Calculated properties

When a sheet of Sn2W2S4Te3Se is calculated with MACE-MPA-0 (machine-learned potential), the formation energy is -0.20 eV/atom.
When hexagonal ReWSe4 (space group No. 187) is calculated with DFT (LDA) (remark: doubtful: it includes the strain energy of another functional's geometry), the formation energy is -0.34 eV/atom.
We ran r2SCAN+D3(BJ) on trigonal Ge4Si5C3 (space group No. 156) and found that its formation energy is 0.74 eV/atom.
When tetragonal Pd2IrCo2Si5 (space group No. 99) is calculated with DFT (LDA) (remark: doubtful: it includes the strain energy of another functional's geometry), the formation energy is -0.41 eV/atom.
We ran DFT (LDA) on B6N5P (space group R32) (remark: doubtful: it includes the strain energy of another functional's geometry) and found that its formation energy is -1.04 eV/atom.
When monoclinic AlGaIn2As4 (space group No. 8) is calculated with PET-MAD-S 1.6 (machine-learned potential), the formation energy is -0.44 eV/atom.
When orthorhombic MoHfN2 (space group No. 44) is calculated with DFT-PBE, the formation energy is -0.94 eV/atom.
When V3Mn3Ga2N2 (space group P-4m2) is calculated with MACE-MPA-0 (machine-learned potential), the formation energy is -0.53 eV/atom.